DFT results

Compound, Space group, Theory, Result, experimental value
SnMgGd, I4/mmm, DFT (r2SCAN), density ρ 6.38 g/cc; decomposition energy (negative if stable) -57 meV atom⁻¹; cohesive energy (E_coh) 3.65 eV/atom; D(E_F) 0.33 per eV per atom, -
AlSiCN, P3m1, DFT (r2SCAN), density ρ 3.25 g/cc; cohesive energy (E_coh) 6.10 eV/atom, -
AlMg2Sc, P4mm, DFT (r2SCAN), density ρ 2.40 g/cc; decomposition energy (negative if stable) 98 meV atom⁻¹; cohesive energy (E_coh) 2.90 eV/atom; D(E_F) 0.33 per eV per atom, -
In3Tl, Pm-3m, DFT (r2SCAN), density ρ 8.34 g/cc; decomposition energy (negative if stable) 39 meV atom⁻¹; cohesive energy (E_coh) 2.30 eV/atom; D(E_F) 0.44 per eV per atom, -
Tm2Te3, Fddd, r²SCAN+rVV10, density ρ 7.25 g/cc; decomposition energy (negative if stable) -75 meV atom⁻¹, -
Mg2BiO4, Fd-3m, DFT (r2SCAN), density ρ 6.21 g/cc; decomposition energy (negative if stable) 58 meV atom⁻¹; cohesive energy (E_coh) 4.54 eV/atom, -
tetragonal spinel TiMn2O4, -, r²SCAN+U, density ρ 4.51 g/cc; decomposition energy (negative if stable) 0 meV atom⁻¹, "density 4.49 g/cm³ (α, slowly cooled)"
ScSbSe2, R-3m, r²SCAN+rVV10, density ρ 5.11 g/cc; decomposition energy (negative if stable) 174 meV atom⁻¹; cohesive energy (E_coh) 4.22 eV/atom; D(E_F) 0.18 per eV per atom, -